Computed values

1. subsurface B_i in Nb(110), 1.6 B atoms/nm², most stable site up to 2.15 Å deep: r2SCAN+rVV10 on rescaled rev-vdW-DF2 geometries (remark: the same calculation in rev-vdW-DF2 missed its lab check on pure metals) absorption energy of B relative to BH$_3$(g) − 3/2 H$_2$(g) (negative = exothermic) -1.24 eV, relative energy vs. surface B -0.30 eV
2. alpha-Al2O3 in R-3c, Zn on Al's site next to Zn on Al's site, charge -1, spin 1/2, about C1 symmetry, nucleus: O with 3 Al at 1.82 to 1.95 Å and 1 Zn at 2.15 Å, 2.78 Å from the atom with the most spin: HSE06 (remark: HSE06, which gave the structure, may spread the hole too far) ¹⁷O isotropic hyperfine coupling constant -10.9 MHz, ¹⁷O dipolar hyperfine coupling T (A∥ = a$_{iso}$ + 2T) -13.4 MHz, integrated spin magnetization in the atom's Voronoi volume 0.076 electrons, s contribution to the site's PAW-sphere spin magnetisation 0.002 electrons, PAW-sphere p spin population of the atom 0.068 electrons
3. β-Si3N4(0001) with 6.0 NH2 and 6.0 NH per nm², etch step (*N)2(*NH)SiF + HF(g) + H2O(g) → (*N)2SiF2···*NH2 + H2O(g) (HF adding across the Si-N back bond (to *NH), with H2O as the proton's relay), 1.50 nm² cell: ωB97M-V//r2SCAN+rVV10 (remark: not checked against measurements) joint adsorption energy of both molecules prior to reaction, with negative values for bound states -1.23 eV, energy of the separated products relative to the separated reactants 0.22 eV, reaction energy with products still adsorbed, relative to the separated reactants -0.35 eV, product desorption energy 0.57 eV
4. H-passivated Ge(111) surface with one H per top-layer Ge, ordered monolayer of the alkene C8H8 (Ge-H* + R-CH=CH2 → Ge-CH2CH2R*, R = phenyl): BEEF-vdW on rev-vdW-DF2 geometries (remark: not checked against measurements; a small difference, which magnifies errors) reaction energy per additional molecule as coverage goes from 3.61 to 4.81 nm⁻² (negative if favourable) 0.1 eV
5. 4H-SiC in P63mc, B on C's site next to S on C's site, 4H polytype, charge +1, Cs symmetry, atom: the defect's B, with 4 Si as neighbours: r2SCAN highest single-atom vibrational wavenumber with all other atoms frozen 864 cm-1, single-atom vibrational frequency along the axis of intermediate stiffness with all other atoms frozen 817 cm-1, Einstein wavenumber along the softest principal axis (all other atoms fixed) 769 cm-1
6. a-Ga-Zn-O (cation ratio Ga:Zn = 5:1), O atom (bonded to 3 Ga; 3.02 Å from the defect) at an O vacancy holding one H (charge +1; as H on metal; the missing O was bonded to 2 Ga and 1 Zn; nearest metals Ga at 1.6 Å, Zn at 2.3 Å, Ga at 2.8 Å, Ga at 2.8 Å and Ga at 3.2 Å): r2SCAN (remark: not checked against measurements; a learned potential made the glass; without the cell's charged background, about 0.2 eV higher per unit of positive charge; with the core hole its sign may differ) ΔE$_B$(O 1s, initial state) with respect to the pristine-film O average 0.39 eV, initial-state chemical shift of the O 1s XPS binding energy from the same atom's defect-free value 0.12 eV
7. gas-phase reaction AlCp3 → AlCp2 + Cp: a collision-limit estimate on r2SCAN-D4//PBE0-D3(BJ) (remark: not checked against measurements) upper-bound log10 k(p→∞) at 200 °C, with k in s⁻¹ -7.3, upper-bound log10 k(p→∞) at 300 °C, with k in s⁻¹ -2.4, upper-bound log10 k(p→∞) at 400 °C, with k in s⁻¹ 1.0
8. ZnEt2 adsorbed on bare tetragonal W2N(001), of the β-Mo2N type, coverage 0.68 per nm², intact: r2SCAN+rVV10 (remark: the surface is metastable, as it has a lower form; at best metastable, as a reacted form is lower in r2SCAN+rVV10) adsorbate charge state from Bader charge analysis (net charge, electron gain negative) -0.40 e, ΔΦ$_{ads}$ -0.22 eV
9. diffusion of the pair of substitutional Cu and a vacancy on Rh sites along the Σ5 (310)[001] symmetric tilt grain boundary in CsCl-type RhAl: PBEsol (remark: not checked against measurements) diffusion barrier along [001] 2.11 eV, diffusion barrier along [1$\bar{3}$0] 4.69 eV, minimum migration barrier over directions, relative to the bulk value -1.36 eV, migration barrier in the easiest direction minus the bulk's, plus the segregation energy -2.71 eV
10. dissociation of adsorbed CH$_3$OH into adsorbed CH$_2$OH and H on O-precovered Ru(10$\bar{1}$5) (8.9 O atoms per nm²), 1.35 nm² cell: harmonic transition-state theory on optB88-vdW//rev-vdW-DF2 (remark: the same calculation in rev-vdW-DF2 missed its lab check on clean surfaces' barriers; the layer rearranges into a higher form than its reference, and a lower one may exist; the search may have missed a lower arrangement of the layer) log10 of the forward rate constant in s⁻¹ at 200 °C 2.8, log10 of the forward rate constant in s⁻¹ at 300 °C 4.3, log10 of the forward rate constant in s⁻¹ at 400 °C 5.4, log10 of the reverse rate coefficient in s⁻¹ per surface site at 300 °C, for unit coverages of the reacting species 9.8
11. reaction Mo(N(CH3)2)4* → Mo(CH3NCH2)(N(CH3)2)3* + H* on Si-terminated tetragonal MoSi2(112) precovered with 4.8 H per nm², 1.65 nm² cell: optB88-vdW//rev-vdW-DF2 (remark: the same calculation in rev-vdW-DF2 missed its lab check on clean surfaces' barriers; the surface itself rearranges) activation barrier relative to the adsorbed reactant 1.02 eV
12. step in which adsorbed HCOOH and adsorbed Cl react to give adsorbed HCOO and adsorbed HCl on Rh(100): harmonic transition-state theory on rev-vdW-DF2 (remark: this method missed its lab check on barriers; freeing the products takes more than this barrier; probably too high; no saddle, and the path may rise further; a reactant or product has no intact minimum) log10 of the forward reaction rate per site in s⁻¹ at unit coverages and 200 °C 3.4, log10 of the forward reaction rate per site in s⁻¹ at unit coverages and 300 °C 5.3, log10 of the forward reaction rate per site in s⁻¹ at unit coverages and 400 °C 6.6
13. ZnO, Cu on the Zn site paired with Na on the Zn site (CuZn–NaZn), charge 0, spin 1, about Cs symmetry, nucleus: Cu with 4 O at 1.84 to 1.93 Å, part of the defect and with the most spin: HSE06 (remark: not checked against measurements) copper-63 quadrupolar coupling constant 52.9 MHz, η$_{EFG}$ 0.87
14. hydroxylated hexagonal La$_2$O$_3$(0001) surface with 10.0 OH/nm², band of the bend of OH bonded to three La (the highest in wavenumber of 3 such; one mode per cell) at the reacting site before the step O-H* + MoO2Cl2 → O-MoO2Cl* + HCl, 1.2 nm² cell: rev-vdW-DF2 (remark: not checked against measurements; one of several forms of this termination) per-cell infrared absorption intensity for light polarized normal to the surface 1.2 km/mol
15. AlN, Be on the Al site (BeAl), charge 0, spin 1/2, about C3v symmetry, nucleus: N with 4 Al at 1.89 to 1.90 Å, 2.88 Å from the atom with the most spin, mean of 3 alike: r2SCAN on HSE06 geometries (remark: in a test radical the isotropic part was over 25% off the all-electron value) ¹⁴N isotropic hyperfine coupling constant 4.44 MHz, ¹⁴N anisotropic hyperfine constant b (A∥ = a + 2b) 2.73 MHz
16. amorphous oxide with a metal composition of In:Ga:Zn = 4:1:1, O atom (bonded to 3 In and 1 Ga; 3.22 Å from the defect) at an O vacancy (charge +2; the missing O was bonded to 4 In; nearest metals In at 2.2 Å, In at 2.5 Å, In at 2.5 Å, In at 2.6 Å and In at 3.1 Å): LAK on r2SCAN geometries (remark: such values missed their lab check; a learned potential made the glass) ¹⁷O quadrupole coupling constant (C_Q) -2.76 MHz
17. MnP-type NiSi with Ru substituted on Ni sites at the (011) twin boundary, substituting on the most compressed Ni site, one solute atom per 0.66 nm²: r2SCAN (remark: not checked against measurements) impurity segregation energy with respect to a substitutional lattice site in bulk NiSi (negative if bound) 0.01 eV
18. amorphous InGaZnO$_4$ capped with amorphous SiO$_2$ (model no. 2), O vacancy with added N (charge -1; 2.2 Å into the amorphous InGaZnO4 from the interface; nearest its centre are N at 0.0 Å, Ga at 1.9 Å and Zn at 2.0 Å) in a stack: PBEsol on HSE06 geometries (remark: atoms' shifts narrowly missed their lab check; one small model of the interface; includes a wider rearrangement of the stack) initial-state ΔBE(O 1s) due to the defect (single atom, lower ΔBE of 2 site types 3.0 Å from defect center) -0.51 eV, defect-induced O 1s core-level binding energy shift (initial-state approximation, single atom at 3.0 Å from the defect centre, higher-valued of 2 groups there) -0.14 eV, initial-state O 1s XPS shift produced by the defect at a single atomic site 3.1 Å from its center -0.33 eV, initial-state ΔBE(O 1s) due to the defect (single atom, lower ΔBE of 2 site types 3.2 Å from defect center) -0.40 eV, defect-induced O 1s core-level binding energy shift (initial-state approximation, single atom at 3.2 Å from the defect centre, higher-valued of 2 groups there) -0.16 eV, initial-state Ga 2p XPS shift produced by the defect at a single atomic site 3.3 Å from its center -0.28 eV
19. polar orthorhombic HfO$_2$ in Pca2$_1$, La on the Hf site (LaHf), net spin 2 μB at charge +1 and 1 μB at charge 0, in a metastable form at charge 0: DD-r2SCAN (remark: the same atoms are lower as another defect) mass-weighted displacement ΔQ between charge states +1 and 0 3.19 amu^½ Å, peak atomic displacement for the +1/0 charge-state pair 0.21 Å
20. hydroxylated α-cristobalite SiO$_2$(101) (single silanols, 4.9 OH/nm²), band of the O-H stretch of OH bonded to Hf (the higher in wavenumber of 2 such; one mode per cell) at the reacting site after the step Hf-O-H* + SiH(NMe2)3 → Hf-O-SiH(NMe2)2* + HNMe2 (earlier: HfCl4 binds at O-H and loses Cl as HCl, then H2O replaces the grafted group's Cl with OH, releasing HCl (three times)), 1.6 nm² cell: r2SCAN+rVV10 (remark: the product may have lower forms) mean bond length ⟨r⟩ of the stretching bonds 0.956 Å, Cartesian interatomic force constant along the bond 52.5 eV/Å²
21. the aqueous equilibrium [Bi(C2H3O2)(H2O)6]²⁺ ⇌ [Bi(C2H3O2)(OH)(H2O)4]⁺ + H2O + H⁺, ligand, in any protonation state: acetate: PBE0-D3(BJ)/SMD//B3LYP-D4 with 12 explicit outer waters (remark: the same calculation in ωB97M-V/SMD missed its lab check; the method's mean absolute error on like measurements is 2.2 log units; a structure keeps a stray imaginary mode) pKa value at 25 °C 0.6
22. gaseous GeCl2(PH3), name: dichloro(phosphine)germanium: G0W0@ωB97X-D3(BJ)//ωB97X-D3(BJ) electron binding energy of occupied level 7, numbered downward from the highest with degenerate levels taken together 15.4 eV, electron binding energy of occupied level 8, numbered downward from the highest with degenerate levels taken together 16.7 eV
23. thermal MoCl$_4$/NH$_3$ ALD of Mo$_2$N on β-Mo$_2$N(001) with Mo/N termination, doses: 10 Pa for 2 s then 100 Pa for 10 s, with 5 s purges: a mean-field microkinetic model on rev-vdW-DF2 (worse than guessing on published processes) (remark: this model missed its lab check; the model lacks some of a nitride's states, so a lack of growth may be false; saturation is unsure, as dense layers rebuild the surface; no growth of Mo2N; that may be false, as this functional puts deposition too far uphill) net growth per cycle of molybdenum at a deposition temperature of 400 °C 0.00 atoms/nm², net growth per cycle of nitrogen at a deposition temperature of 400 °C 0.00 atoms/nm²
24. oxidation of the Si–H bond in SiH$_2$(OH)-H by H$_2$O$_2$ in aqueous solution, 3 further explicit waters, etchant at 1 mol/L, multistep oxidation: PBE0-D3(BJ)/SMD//B3LYP-D4 (remark: this method missed its lab check; in ωB97M-V/SMD it lies below a neighboring minimum, so is no barrier from that side) ΔG‡(TS1) relative to separated reactants (Si–O formation + 2 H transfers, 25 °C) 67.3 kJ/mol
25. θ-phase CuAl$_2$(101) slab with Al/Cu-terminated face carrying an adlayer of O atoms, 1.41 nm² cell: rev-vdW-DF2 eΦ at an adsorbate coverage of 0.7 per nm² 4.58 eV, mean Bader partial charge summed over each adsorbate, at 0.7 adsorbates per square nanometer -1.79 e
26. a-In-Ga-O (cation ratio In:Ga = 1:5), In atom (neighbours O at 2.05, 2.07, 2.10, 2.16 and 2.18 Å; nearest metal Ga at 2.99 Å; 4.82 Å from the defect) at an O vacancy (charge +1; the missing O was bonded to 3 Ga; nearest metals Ga at 1.9 Å, Ga at 2.0 Å, Ga at 2.4 Å, Ga at 2.9 Å and In at 3.7 Å): r2SCAN (remark: a learned potential made the glass; this form is never the stable one in HSE06) atomic s spin population ρ$_s$ in the PAW sphere 0.002 electrons, atomic p spin population (PAW sphere) 0.002 electrons, d contribution to the atomic spin moment inside the PAW sphere 0.001 electrons
27. V_O–F complex near the a-HfO$_2$/a-SiO$_2$ interface, 1.5 Å into the amorphous SiO2 from interface 1: r2SCAN (remark: one site in one model; shallow levels aren't counted) stable charge state at the a-HfO$_2$ VBM 1 e, q(E$_F$ = E$_{CBM}$), a-HfO$_2$ 0.00 e
28. bare Ni(111), ordered monolayer of the alkyne C20H38 (R-C≡CH → RCC* + ½ H2, R = octadecyl), 3.85 molecules per nm², 1 per cell: r2SCAN+rVV10 on rev-vdW-DF2 geometries (remark: not checked against measurements; uncertain by about 0.2 μB) coating-induced spin moment change of the ferromagnetic slab -1.1 μB per molecule
29. interstitial H near the interface of amorphous Al2O3 on ZnO(11-20), 1.9 Å into the amorphous Al2O3 from interface 1, bonded to 1 O at charge +1, bonded to 1 Al at charge -1: HSE06 (remark: one site in one model) net spin magnetic moment in charge state -1 0.00 Bohr magnetons, shortest bond distance from the H atom, to a neighbouring Al, charge state -1 1.800 Å, intrinsic atomic orbital (IAO) partial charge of H in charge state -1 -0.29 e
30. unsupported 10-cation-layer slab model of the rutile (P42/mnm) SnO$_2$ (001) surface, with 1 HF taken up on each face per 23 Å² cell: r2SCAN on r2SCAN+rVV10 geometries (remark: not checked against measurements; sensitive to the arrangement of H) absolute electrostatic potential energy difference between the vacuum regions on either side of the slab 0.06 eV
31. O vacancy with added F near the Si$_4$O$_5$N$_2$/Si(001) interface, 1.5 Å into the amorphous Si4O5N2 from interface 1: HSE06 (remark: one site in one model; not checked against measurements) binding energy of F relative to an interstitial F 4.7 Å into the amorphous Si$_4$O$_5$N$_2$, E$_F$ at the valence-band maximum of Si (positive = bound) 1.91 eV, E$_b$ (>0 bound) vs. interstitial F at 4.7 Å in a-Si$_4$O$_5$N$_2$, E$_F$ at Si mid-gap 0.78 eV
32. reaction Ir(EtCp)(cod)* → Ir(cyclo[CCH2CH2CHCHCH2CH2CH])(EtCp)* + H* on Ir(111) precovered with 5.6 CO per nm², 1.61 nm² cell, cod: 1,5-cyclooctadiene: harmonic transition-state theory on RPBE//rev-vdW-DF2 (remark: the barrier may be too high, as the path starts above the reactants' lowest state; may be too fast, as any rise to the separated fragments isn't counted; the reactant is unbound in this method, so this means little) log10 of the forward rate constant in s⁻¹ at 200 °C -8.2, log10 of the forward rate constant in s⁻¹ at 300 °C -4.6, log10 of the forward rate constant in s⁻¹ at 400 °C -2.0